Computed values

structural model 3 of SiO2 on (001)-oriented Si, Si atom (bonded to 3 Si at 2.37 to 2.42 Å; 1.9 Å from the defect's centre; 3.9 Å into the Si from the interface) at a Si vacancy (charge +1; spin moment 1 μB; 4.8 Å into the Si from the interface) in a stack by PBEsol ΔSCF on HSE06 geometries (remark: atoms' shifts narrowly missed their lab check; one small model of the interface; the mean of any spin-split line; the frozen core made Si's shifts 12% too large in test molecules) => Si 2p chemical shift relative to the same atom in the absence of the defect 0.57 eV